Calculated properties

1. near-interface oxygen vacancy in a-Al2O3/a-InGa3Zn2O8, site with 1 Ga, 2 In and 1 Zn neighbors in amorphous InGa3Zn2O8, 6.3 Å away from interface 1: DFT-r2SCAN (remark: one site in one model; shallow levels aren't counted; a lower structure may be missing) stable charge across the gap of amorphous InGa3Zn2O8 2 e
2. an O vacancy with added 2 F near the interface of amorphous HfO2 on amorphous InGa3Zn2O8, 0.7 Å into the amorphous InGa3Zn2O8 from interface 1: HISS (remark: one site in one model; shallow levels aren't counted) stable charge across the gap of amorphous InGa3Zn2O8 0.00 e